First-principles data

* GeIrSe in P21, O_Se, at (0.34, 0.26, 0.94), Wyckoff 2a: r2SCAN with HSE06 band edges zero-phonon line (ZPL) for hole capture at q = -1 1.18 eV, relaxation energy for hole capture in charge state -1 0.29 eV, mean phonon energy of the q → q + 1 hole-capture transition with q = -1 22 meV, Huang–Rhys factor S (lower bound, hole capture, q = -1) 13.6, classical activation barrier to radiationless hole capture at a centre of charge -1 0.68 eV, PL peak position for radiative hole capture by the -1 charge state 0.89 eV
* AgCuS in Cmcm, Cd_Ag: r2SCAN with HSE06 band edges zero-phonon line (ZPL) for hole capture at q = 0 0.74 eV, relaxation energy for hole capture in charge state 0 0.29 eV, mean phonon energy of the q → q + 1 hole-capture transition with q = 0 18 meV, classical activation barrier to radiationless hole capture at a centre of charge 0 0.18 eV, PL peak position for radiative hole capture by the 0 charge state 0.46 eV, emission bandwidth at 300 K for hole capture by a center of charge 0 0.29 eV
* Li2HfO3 in C2/c, Nd_Li, crystallographic site 4e, x/a = 0, y/b = 0.24, z/c = 0.25: r2SCAN with HSE06 band edges zero-phonon line (ZPL) for hole capture at q = +1 5.07 eV, relaxation energy for hole capture in charge state +1 1.06 eV, mean phonon energy of the q → q + 1 hole-capture transition with q = +1 60 meV, Huang–Rhys factor S (lower bound, hole capture, q = +1) 17.6, classical activation barrier to radiationless hole capture at a centre of charge +1 3.80 eV, PL peak position for radiative hole capture by the +1 charge state 4.01 eV
* SrAl2GeO6 in C2/c, Sb_Ge: r2SCAN with HSE06 band edges zero-phonon line (ZPL) for hole capture at q = 0 2.82 eV, relaxation energy for hole capture in charge state 0 1.64 eV, mean phonon energy of the q → q + 1 hole-capture transition with q = 0 53 meV, classical activation barrier to radiationless hole capture at a centre of charge 0 0.21 eV, PL peak position for radiative hole capture by the 0 charge state 1.18 eV, emission bandwidth at 300 K for hole capture by a center of charge 0 0.79 eV